- Hf2Ni [C2/m]: DFT-r2SCAN interband part of Im ε(ω) at a photon energy of 0.5 eV 54, interband part of Im ε(ω) at a photon energy of 0.75 eV 46, interband part of Im ε(ω) at a photon energy of 1 eV 39, interband part of Im ε(ω) at a photon energy of 1.25 eV 34, interband part of Im ε(ω) at a photon energy of 1.5 eV 31, interband part of Im ε(ω) at a photon energy of 2 eV 22
- FeIr3Al4 [I4/mmm]: DFT-r2SCAN interband part of Im ε(ω) at a photon energy of 0.5 eV 14, interband part of Im ε(ω) at a photon energy of 0.75 eV 7.4, interband part of Im ε(ω) at a photon energy of 1 eV 7.3, interband part of Im ε(ω) at a photon energy of 1.25 eV 8.8, interband part of Im ε(ω) at a photon energy of 1.5 eV 12, interband part of Im ε(ω) at a photon energy of 2 eV 14
- ZrCo3B [Pm-3m]: DFT-r2SCAN interband part of Im ε(ω) at a photon energy of 0.5 eV 34, interband part of Im ε(ω) at a photon energy of 0.75 eV 43, interband part of Im ε(ω) at a photon energy of 1 eV 29, interband part of Im ε(ω) at a photon energy of 1.25 eV 28, interband part of Im ε(ω) at a photon energy of 1.5 eV 26, interband part of Im ε(ω) at a photon energy of 2 eV 21
- Au8Ga2Sn [C2/m]: DFT-r2SCAN interband part of Im ε(ω) at a photon energy of 3 eV 8.3, interband part of Im ε(ω) at a photon energy of 5 eV 5.1
- V2Al3 [P4/m]: DFT-r2SCAN interband part of Im ε(ω) at a photon energy of 0.5 eV 65, interband part of Im ε(ω) at a photon energy of 0.75 eV 48, interband part of Im ε(ω) at a photon energy of 1 eV 34, interband part of Im ε(ω) at a photon energy of 1.25 eV 33, interband part of Im ε(ω) at a photon energy of 1.5 eV 23, interband part of Im ε(ω) at a photon energy of 2 eV 17
- hexagonal Ge2Sb2Te5 [P-3m1]: r2SCAN+rVV10 interband part of Im ε(ω) at a photon energy of 3 eV 13, interband part of Im ε(ω) at a photon energy of 5 eV 4.3
- La3Pd2Ag9 [Immm]: DFT-r2SCAN interband part of Im ε(ω) at a photon energy of 3 eV 9.3, interband part of Im ε(ω) at a photon energy of 5 eV 5.9
- LaHgSi [Cmcm]: DFT-r2SCAN interband part of Im ε(ω) at a photon energy of 3 eV 11, interband part of Im ε(ω) at a photon energy of 5 eV 7.4
- YCu6Au6 [Immm]: DFT-r2SCAN interband part of Im ε(ω) at a photon energy of 0.5 eV 138, interband part of Im ε(ω) at a photon energy of 0.75 eV 84, interband part of Im ε(ω) at a photon energy of 1 eV 46, interband part of Im ε(ω) at a photon energy of 1.25 eV 24, interband part of Im ε(ω) at a photon energy of 1.5 eV 15, interband part of Im ε(ω) at a photon energy of 2 eV 11
- MgZr3Ir4 [R-3m]: DFT-r2SCAN interband part of Im ε(ω) at a photon energy of 3 eV 16, interband part of Im ε(ω) at a photon energy of 5 eV 14
- Ba2Ag6AuZn [C2/m]: DFT-r2SCAN interband part of Im ε(ω) at a photon energy of 3 eV 3.8, interband part of Im ε(ω) at a photon energy of 5 eV 4.3
- BaYPd2As2 [P-3m1]: DFT-r2SCAN interband part of Im ε(ω) at a photon energy of 0.5 eV 20, interband part of Im ε(ω) at a photon energy of 0.75 eV 17, interband part of Im ε(ω) at a photon energy of 1 eV 4.1, interband part of Im ε(ω) at a photon energy of 1.25 eV 4.9, interband part of Im ε(ω) at a photon energy of 1.5 eV 9.0, interband part of Im ε(ω) at a photon energy of 2 eV 16
- CrPt2Sn4 [R-3m]: DFT-r2SCAN interband part of Im ε(ω) at a photon energy of 3 eV 14, interband part of Im ε(ω) at a photon energy of 5 eV 7.8
- V4Ga2N [I4_1/amd]: DFT-r2SCAN interband part of Im ε(ω) at a photon energy of 3 eV 15, interband part of Im ε(ω) at a photon energy of 5 eV 8.9
- La6Se5 [C2/m]: r2SCAN+rVV10 interband part of Im ε(ω) at a photon energy of 0.5 eV 78, interband part of Im ε(ω) at a photon energy of 0.75 eV 43, interband part of Im ε(ω) at a photon energy of 1 eV 21, interband part of Im ε(ω) at a photon energy of 1.25 eV 11, interband part of Im ε(ω) at a photon energy of 1.5 eV 7.5, interband part of Im ε(ω) at a photon energy of 2 eV 4.7
- La6Ge2SbSe3 [C2/m]: r2SCAN+rVV10 interband part of Im ε(ω) at a photon energy of 3 eV 8.2, interband part of Im ε(ω) at a photon energy of 5 eV 8.1
- La2PdSi [P2_1/m]: DFT-r2SCAN interband part of Im ε(ω) at a photon energy of 3 eV 9.9, interband part of Im ε(ω) at a photon energy of 5 eV 6.8
- Sc4Mg5Pd2 [P2/m]: DFT-r2SCAN interband part of Im ε(ω) at a photon energy of 3 eV 8.3, interband part of Im ε(ω) at a photon energy of 5 eV 6.5
- RhPd2Sb6 [P-31m]: DFT-r2SCAN interband part of Im ε(ω) at a photon energy of 0.5 eV 48, interband part of Im ε(ω) at a photon energy of 0.75 eV 35, interband part of Im ε(ω) at a photon energy of 1 eV 30, interband part of Im ε(ω) at a photon energy of 1.25 eV 35, interband part of Im ε(ω) at a photon energy of 1.5 eV 39, interband part of Im ε(ω) at a photon energy of 2 eV 33
- Pd3Ag [I4/mmm]: DFT-r2SCAN interband part of Im ε(ω) at a photon energy of 3 eV 10, interband part of Im ε(ω) at a photon energy of 5 eV 5.1
- Ca3MgRh8 [R3m]: DFT-r2SCAN interband part of Im ε(ω) at a photon energy of 0.5 eV 69, interband part of Im ε(ω) at a photon energy of 0.75 eV 51, interband part of Im ε(ω) at a photon energy of 1 eV 55, interband part of Im ε(ω) at a photon energy of 1.25 eV 63, interband part of Im ε(ω) at a photon energy of 1.5 eV 44, interband part of Im ε(ω) at a photon energy of 2 eV 17
- Fe3Co [P2/m]: DFT-r2SCAN interband part of Im ε(ω) at a photon energy of 3 eV 15, interband part of Im ε(ω) at a photon energy of 5 eV 5.9
- Y2ScPdGa3Ge2 [Amm2]: DFT-r2SCAN interband part of Im ε(ω) at a photon energy of 3 eV 18, interband part of Im ε(ω) at a photon energy of 5 eV 8.5
- AgSnSeS [P4mm]: r2SCAN+rVV10 interband part of Im ε(ω) at a photon energy of 0.5 eV 1.6, interband part of Im ε(ω) at a photon energy of 0.75 eV 7.6, interband part of Im ε(ω) at a photon energy of 1 eV 9.1, interband part of Im ε(ω) at a photon energy of 1.25 eV 2.5, interband part of Im ε(ω) at a photon energy of 1.5 eV 1.8, interband part of Im ε(ω) at a photon energy of 2 eV 2.1